MS-B86bl gives cubic TaMo2 (No. 227) (in the TaV2 lattice) a D(E) averaged from about 0.2 eV below to about 0.2 eV above EF of 1.059 states/eV per atom. MS2 predicts that hexagonal AgNiS2 (No. 194) has a D(E) averaged from about 0.2 eV below to about 0.2 eV above EF of 0.621 states/eV per atom. v2-sregTM predicts that orthorhombic NbRuO4 (No. 65) has a D(E) averaged from about 0.2 eV below to about 0.2 eV above EF of 0.626 states/eV per atom. DFT-HSE06 predicts that La3ScPt4 (P4/mmm) (remark: doubtful) has a D(E) averaged from about 0.2 eV below to about 0.2 eV above EF of 0.556 states/eV per atom. DFT-HSE06 predicts that monoclinic PtTaNbTe6 (No. 8) (biaxial ε∥ = -3%, (001) plane) has a D(E) averaged from about 0.2 eV below to about 0.2 eV above EF of 0.162 states/eV per atom. optB88-vdW gives hexagonal NbMoN2 (No. 187) a D(E) averaged from about 0.2 eV below to about 0.2 eV above EF of 0.473 states/eV per atom, a Fermi-surface average of vF of 4.680 10⁵ m/s, a Voigt–Reuss–Hill shear modulus of 182.3 GPa, a VRH Young's modulus of 460.6 GPa, a C11 of 565.8 GPa and a C12 of 168.1 GPa. DFT (LDA) gives rhombohedral ReB3 (rhenium triboride) (No. 166) a D(E) averaged from about 0.2 eV below to about 0.2 eV above EF of 0.321 states/eV per atom. DFT-PBEsol gives monoclinic V2MnSn5Si (No. 5) ((001) in-plane biaxial strain of +3.6%, no out-of-plane cell relaxation) (remark: doubtful) a D(E) averaged from about 0.2 eV below to about 0.2 eV above EF of 0.628 states/eV per atom, an electron spin polarization in an energy window around EF of -26.49 %, a maximum spin magnetic moment on a single atom of 2.927 μ_B, an E_strained − E_unstrained of 22.91 meV atom⁻¹ and an avg. in-plane stress (+ = tension) of 5.009 GPa.